Calculated properties

crystal, case, method, remark, result
"a-SiO2 of ordinary density, built by bond switching, containing one interstitial Ag atom", mean over cells' lowest sites, DFT-r2SCAN, not checked against measurements; the glass is a bond-switching model; inside a band, E(+2/+1) - E_VBM -0.86 eV
single Sb atom adsorbed on a free-standing buckled antimonene monolayer, -, dielectric-dependent range-separated hybrid r²SCAN, a charge is only barely stable; such values missed their lab check, E(+1/0) - E_VBM 0.12 eV; donor ionization energy (+1/0) 2.40 eV; vacuum-aligned ε(+1/0) -5.50 eV